## CdSe (110) surface in Fm$\bar{3}$m, #225
r2SCAN results
E$_{surf}$: 0.44 J/m2

## antiperovskite Ti3InC in Pm-3m, (310) surface
r2SCAN results
E$_{surf}$: 2.35 J/m2